Simulation summary

r2SCAN+rVV10 gives PdBr2 in C2/c, monoclinic a second-order elastic constant C44 of 4.7 GPa, a second-order elastic constant C55 of 11.4 GPa, a second-order elastic constant C66 of 2.9 GPa, a second-order elastic constant C15 of 0.2 GPa, a second-order elastic constant C25 of -3.1 GPa and a second-order elastic constant C35 of 3.3 GPa.
DFT-r2SCAN gives ReIr2 in Cmcm, orthorhombic a lightness (L*) of 82, a redness (a*) of 0.00, a b* value of -1 and a chroma in the CIE L*a*b* colour space of 1.
DFT-r2SCAN gives BaZn6Ge2 in P4/mmm, tetragonal a second-order elastic constant C11 of 136 GPa, a second-order elastic constant C12 of 17.0 GPa, a second-order elastic constant C13 of 48.4 GPa, a second-order elastic constant C33 of 67.6 GPa, a second-order elastic constant C44 of 42.9 GPa and a second-order elastic constant C66 of 30.2 GPa.
r2SCAN+rVV10 gives CsCuZnS2 in Cmme, orthorhombic a m_h* along a of 0.76 m₀, a hole eff. mass (b direction) of 3.2 m₀ and a m_h* (∥ c) of 6.0 m₀.
DFT-r2SCAN predicts that Au3InGaSb in P21/m has a per-atom electron population of the occupied Sb(5p) states of 3.3 and a normalized first moment of the occupied Sb 5p projected density of states about E_F of -3.62 eV.
r2SCAN+U gives Sr4Y2Cu4Fe2O15 in Fmmm a second-order elastic constant C44 of 53.2 GPa, a second-order elastic constant C55 of 48.1 GPa and a second-order elastic constant C66 of 100 GPa.
r2SCAN+U predicts that Bi2MnRuO8 in Cmmm, orthorhombic has a bulk modulus B of 159 GPa.
DFT-r2SCAN gives AgAs2O6 in C2/m, monoclinic a paramagnetic Curie–Weiss temperature of -223 K.
DFT-r2SCAN predicts that Y8NiSe3S4 in R-3m, rhombohedral has an Y 4d projected DOS at the Fermi level (states/eV per Y atom) of 0.51, a Ni 3d projected DOS at the Fermi level (states/eV per Ni atom) of 0.098, a Se 4p projected DOS at the Fermi level (states/eV per Se atom) of 0.057 and a S 3p projected DOS at the Fermi level (states/eV per S atom) of 0.057.
DFT-r2SCAN gives Ca3Si2As4 in C2/c, monoclinic a hole effective mass at 3 degrees from the crystallographic c direction of 0.20 m₀, a hole eff. mass (b direction) of 1.2 m₀ and a m_h* (3° from a*) of 1.2 m₀.
r2SCAN+U gives Cu4OF5 in P2/c, monoclinic a max. atomic-sphere spin moment m_s of 0.67 μ_B.
DFT-r2SCAN gives Sr2Te3O8 in C2/c, monoclinic a second-order elastic constant C11 of 52.4 GPa, a second-order elastic constant C12 of 17.2 GPa, a second-order elastic constant C13 of 2.4 GPa, a second-order elastic constant C22 of 36.5 GPa, a second-order elastic constant C23 of 5.3 GPa and a second-order elastic constant C33 of 40.2 GPa.
DFT-r2SCAN predicts that La2ScZnO in P4/mmm has a volume-specific absorption cross-section σ_abs/V of a small sphere in H₂O (400–700 nm) of 21 μm²/μm³ and a volume-specific absorption cross-section σ_abs/V of a small sphere in H₂O (700–1350 nm) of 6.0 μm²/μm³.
r2SCAN+rVV10 gives TlAuNpTe3 in P21/m an atomic volume of 32.5 Å^3/atom.
DFT-r2SCAN predicts that HfAg4 in I4/m, tetragonal has an Ag–Ag nearest-neighbor distance of 2.86 Å and a shortest Hf–Ag bond length of 2.90 Å.
DFT-r2SCAN gives TiRh6Ga in P4/mmm, tetragonal a second-order elastic constant C11 of 418 GPa, a second-order elastic constant C12 of 119 GPa, a second-order elastic constant C13 of 200 GPa, a second-order elastic constant C33 of 344 GPa, a second-order elastic constant C44 of 161 GPa and a second-order elastic constant C66 of 55.6 GPa.
r2SCAN+U gives Ba2CeSbO6 in C2/m, monoclinic a density of 6.59 g/cm³.
DFT-r2SCAN predicts that Ca2TaPt4Ge3 in P-4m2, tetragonal has a ρλ along the worst axis of 27.4 ×10⁻¹⁶ Ω m².
DFT-r2SCAN predicts that La2MgAu4Si3 in P-4m2, tetragonal has a per-atom electron population of the occupied Si(3p) states of 3.2 and a normalized first moment of the occupied Si 3p projected density of states about E_F of -3.37 eV.
DFT-HSE06 predicts that NaAuUS3 in Cmcm, orthorhombic has a theoretical E_g (direct) of 2.46 eV.
DFT-r2SCAN gives Zr2CoRu in P4/mmm an unscreened plasma energy of the conduction electrons of 4.40 eV, an energy of the lowest plasmon mode of 13.15 eV, an α_s (opaque sample) of 47 %, a light transmittance τ_v of a 10 nm layer of 22 %, an energy width ΔE of the hyperbolic window of 0.00 eV and a mean interband ε″ (800–2500 nm) of 20.
DFT-r2SCAN predicts that BaRhZn2Ge in P4/mmm, tetragonal has a shortest Rh–Ge bond length of 2.37 Å, a shortest Rh–Zn bond length of 2.44 Å and a shortest Ba–Zn bond length of 3.40 Å.
r2SCAN+U gives CeU3O8 in Cmmm, orthorhombic a ħω_p of 0.27 eV, a root-mean-square Fermi velocity of 0.85 ×10⁵ m/s, a product of resistivity and mean free path of 619 ×10⁻¹⁶ Ω m², a minimum plasma energy ħω_p of 0.18 eV, a maximum plasma frequency of 0.39 eV and a ρλ product along the best axis of 306 ×10⁻¹⁶ Ω m².
r2SCAN+rVV10 shifted to the HSE06 gap gives Cs5CuO2Se in P4/mmm, tetragonal a theoretical absorption onset energy minus bandgap of 0.58 eV, an absorption threshold for vertical transitions at α = 10 μm⁻¹ of 3.80 eV, a direct optical absorption coefficient α at λ = 589 nm of 0.00 per μm and a photovoltaic efficiency limit of a 0.5 μm film from direct optical transitions of 3.8 %.